DFT results

formula; space group; case; functional; remark; formation energy [eV]
Sn2Zn3Au2; P63/mmc; neutral O in an interstitial position, pure-element reservoirs, 42-atom supercell; r²SCAN; -; -1.70
antiperovskite Ca3GeN; -; neutral Ge antisite on the N site, pure-element reservoirs, 35-atom supercell; vdW-DF3-opt2; doubtful: it includes the strain energy of another functional's geometry; 3.82
Cr2MnGeSe6; R3; neutral vacancy on the Cr sublattice (site 2 of 2), pure-element reservoirs, 30-atom supercell; r2SCAN+rVV10; doubtful: it includes the strain energy of another functional's geometry; 2.54
PtCo4Mn3; P4mm; neutral vacancy on the Co sublattice (next to 4 Co and 8 Mn), pure-element reservoirs, 32-atom supercell; PET-OMat-S (machine-learned potential); -; 2.18
SnRh2Ti; I4/mmm; neutral vacancy on the Rh sublattice, pure-element reservoirs, 32-atom supercell; r²SCAN; -; 1.62
ZnHg4Cd3Te8; Pm; neutral vacancy on the Cd sublattice (site 3 of 3), pure-element reservoirs, 32-atom supercell; r2SCAN+D4; -; 2.30
SnNbK2O6; Fm-3m; neutral vacancy on the Nb sublattice, pure-element reservoirs, 40-atom supercell; mBEEF; doubtful: it includes the strain energy of another functional's geometry; 20.40
SnPb3Se3Te; Amm2; neutral vacancy on the Se sublattice (next to 4 Pb and 2 Sn), pure-element reservoirs, 32-atom supercell; PET-OMat-S (machine-learned potential); -; 2.02
Bi2AuMg6; P-62m; neutral Bi antisite on the Mg site (10-fold site), pure-element reservoirs, 27-atom supercell; PET-OMAD-S (machine-learned potential); -; 0.96
Ca2Pt4ZnSn3; P-4m2; neutral Pt interstitial, 30-atom cell, from the pure elements; PET-OMat-S (machine-learned potential); -; 0.62
Hf2IrAl8; P4/mmm; neutral C interstitial, 33-atom cell, from the pure elements; SevenNet-0 (machine-learned potential); -; 0.90
Pt2YCa; P4/mmm; neutral vacancy on the Pt sublattice, pure-element reservoirs, 32-atom supercell; PET-MAD-S 1.6 (machine-learned potential); -; 1.90
NbTaC2; P31m; neutral vacancy on the Nb sublattice (3-fold site), pure-element reservoirs, 36-atom supercell; rMS-RPBEl; doubtful: it includes the strain energy of another functional's geometry; 2.35
In3CuAg12; P4/mmm; neutral O in an interstitial position, pure-element reservoirs, 32-atom supercell; GAM; doubtful: it includes the strain energy of another functional's geometry; 0.77
HgCd6MgTe8; P1; neutral vacancy on the Cd sublattice (site 2 of 6), pure-element reservoirs, 32-atom supercell; optB86b-vdW; doubtful: it includes the strain energy of another functional's geometry; 2.37
In3Pt12Fe; P4/mmm; neutral vacancy on the Pt sublattice (site 3 of 5), pure-element reservoirs, 32-atom supercell; PET-OMat-S (machine-learned potential); -; 1.03